Calculated properties

Compound & Case & Theory & Remark & Change in apparent activation energy relative to the clean surface, both measured from the gas phase [eV] \\
\hline
the reaction Ir(EtCp)(chd)* + O* → Ir(cyclo[C(CHCH3)CHCHCHCH])(chd)* + OH* on Ir(111) precovered with 7.4 O per nm² & 1.61 nm² cell, chd: 1,3-cyclohexadiene & optB88-vdW//rev-vdW-DF2 & the same calculation in rev-vdW-DF2 missed its lab check on clean surfaces' barriers; it binds differently on the clean surface; the clean surface's cell may differ in width & 0.36 \\